Compound & Symmetry & Theory & Result \\
\hline
TiTa$_{3}$Mo$_{4}$ & P4/mmm & r2SCAN & Ta–Mo nearest-neighbor distance 2.77 Å; Ti–Mo nearest-neighbor distance 2.77 Å \\
Mg$_{2}$VGa$_{3}$ & Cmcm & r2SCAN & nearest-neighbour Ga–Ga distance 2.56 Å; V–Ga nearest-neighbor distance 2.59 Å; Mg–Ga nearest-neighbor distance 2.96 Å \\
W3CrB4 & Amm2 & r2SCAN & nearest-neighbour B–B distance 1.79 Å; Cr–B nearest-neighbor distance 2.25 Å; W–B nearest-neighbor distance 2.29 Å \\
Am(H$_{2}$SO$_{4}$)$_{2}$(HSO$_{4}$)$_{2}$ & P$\bar{1}$ & r2SCAN+rVV10 & H–O nearest-neighbor distance 0.99 Å; S–O nearest-neighbor distance 1.44 Å; Am–O nearest-neighbor distance 2.49 Å \\
Ca$_{2}$AgGa$_{3}$Al$_{4}$ & P$\bar{4}$m2 & r2SCAN & Ga–Al nearest-neighbor distance 2.50 Å; Ag–Al nearest-neighbor distance 2.60 Å; Ca–Al nearest-neighbor distance 3.25 Å \\
KTl$_{2}$MnBr$_{6}$ & P$\bar{1}$ & r2SCAN+U+rVV10 & Mn–Br nearest-neighbor distance 2.47 Å; K–Br nearest-neighbor distance 3.16 Å; Tl–Br nearest-neighbor distance 3.26 Å \\
CaMg$_{4}$Sn$_{2}$ & P4$_{2}$/mnm & r2SCAN & Mg–Sn nearest-neighbor distance 2.91 Å; Ca–Sn nearest-neighbor distance 3.45 Å \\
Ca$_{3}$Au$_{2}$Ge & Cmmm & r2SCAN & Ca–Ge nearest-neighbor distance 3.11 Å; Ca–Au nearest-neighbor distance 3.12 Å \\
La$_{2}$FePdGe$_{4}$ & Amm2 & r2SCAN & Fe–Ge nearest-neighbor distance 2.39 Å; Pd–Ge nearest-neighbor distance 2.47 Å; La–Ge nearest-neighbor distance 3.22 Å \\
Ta$_{5}$Nb$_{2}$W & Pbam & r2SCAN & Ta–Nb nearest-neighbor distance 2.79 Å; Ta–W nearest-neighbor distance 2.79 Å; nearest-neighbour Ta–Ta distance 2.80 Å \\
LaRh$_{2}$B$_{2}$ & I4/mmm & r2SCAN & Rh–B nearest-neighbor distance 2.13 Å; La–B nearest-neighbor distance 3.20 Å \\
Pd5CuAl4 & P4/mmm & r2SCAN & Pd–Al nearest-neighbor distance 2.57 Å; Pd–Cu nearest-neighbor distance 2.63 Å \\
Ca$_{5}$La & P4/mmm & r2SCAN & Ca–La nearest-neighbor distance 3.85 Å; nearest-neighbour Ca–Ca distance 3.92 Å \\
Sr2GaAsN & P21/m & r2SCAN & Ga–N nearest-neighbor distance 1.89 Å; Ga–As nearest-neighbor distance 2.49 Å; Sr–N nearest-neighbor distance 2.50 Å \\
Ba$_{3}$Ir$_{4}$Zn$_{2}$ & C2/m & r2SCAN & nearest-neighbour Ir–Ir distance 2.52 Å; Ir–Zn nearest-neighbor distance 2.59 Å; Ba–Ir nearest-neighbor distance 2.99 Å \\
Cs$_{3}$CuCd$_{2}$Br$_{9}$ & P$\bar{3}$m1 & r2SCAN+rVV10 & Cu–Br nearest-neighbor distance 2.59 Å; Cd–Br nearest-neighbor distance 2.75 Å; Cs–Br nearest-neighbor distance 3.79 Å \\
BaSb2S4 & Cmcm & r2SCAN+rVV10 & Sb–S nearest-neighbor distance 2.62 Å; Ba–S nearest-neighbor distance 3.07 Å \\
CaPdGeO5 & C2/c & r2SCAN & Ge–O nearest-neighbor distance 1.75 Å; Pd–O nearest-neighbor distance 1.96 Å; Ca–O nearest-neighbor distance 2.22 Å \\
RbMnIBr$_{2}$ & P2$_{1}$/m & r2SCAN+U+rVV10 & Mn–Br nearest-neighbor distance 2.47 Å; Mn–I nearest-neighbor distance 2.69 Å; Rb–Br nearest-neighbor distance 3.45 Å \\
Mn$_{2}$RhTe$_{6}$ & P$\bar{3}$1m & r2SCAN+rVV10 & Rh–Te nearest-neighbor distance 2.66 Å; Mn–Te nearest-neighbor distance 2.70 Å \\
Ba$_{2}$Sr$_{6}$In & Pm & r2SCAN & Sr–In nearest-neighbor distance 3.39 Å; Ba–Sr nearest-neighbor distance 4.12 Å; nearest-neighbour Sr–Sr distance 4.18 Å \\
YMgAlGe$_{2}$ & P3m1 & r2SCAN & Mg–Ge nearest-neighbor distance 2.59 Å; Al–Ge nearest-neighbor distance 2.62 Å; Y–Ge nearest-neighbor distance 2.97 Å \\
SrPd(SeO3)2 & C2/c & r2SCAN & Se–O nearest-neighbor distance 1.67 Å; Pd–O nearest-neighbor distance 2.02 Å; Sr–O nearest-neighbor distance 2.57 Å \\
VW$_{2}$Ru$_{9}$ & P4/mmm & r2SCAN & nearest-neighbour Ru–Ru distance 2.67 Å; V–Ru nearest-neighbor distance 2.67 Å; W–Ru nearest-neighbor distance 2.70 Å \\
FrGdTe$_{4}$ & P4/nbm & r2SCAN+rVV10 & nearest-neighbour Te–Te distance 2.80 Å; Gd–Te nearest-neighbor distance 3.22 Å; Fr–Te nearest-neighbor distance 3.97 Å \\
K$_{2}$PbZnCl$_{6}$ & R$\bar{3}$ & r2SCAN+rVV10 & Zn–Cl nearest-neighbor distance 2.46 Å; Pb–Cl nearest-neighbor distance 2.85 Å; K–Cl nearest-neighbor distance 3.10 Å \\
Er$_{5}$(BO$_{3}$)$_{2}$F$_{9}$ & C2/c & r2SCAN & B–O nearest-neighbor distance 1.36 Å; Er–F nearest-neighbor distance 2.18 Å \\
Sc$_{4}$P$_{3}$ & I$\bar{4}$3d & r2SCAN & Sc–P nearest-neighbor distance 2.61 Å \\
TaNbC & C2/m & r2SCAN & Ta–C nearest-neighbor distance 2.18 Å; Nb–C nearest-neighbor distance 2.20 Å \\
HfZrCo$_{2}$ & P4/mmm & r2SCAN & Hf–Co nearest-neighbor distance 2.74 Å; Zr–Co nearest-neighbor distance 2.78 Å \\
La$_{2}$CoGe$_{3}$ & Fmmm & r2SCAN & Co–Ge nearest-neighbor distance 2.30 Å; La–Co nearest-neighbor distance 3.21 Å; La–Ge nearest-neighbor distance 3.23 Å \\
LiBiZnO$_{4}$ & Imma & r2SCAN & Li–O nearest-neighbor distance 2.04 Å; Bi–O nearest-neighbor distance 2.05 Å; Zn–O nearest-neighbor distance 2.11 Å \\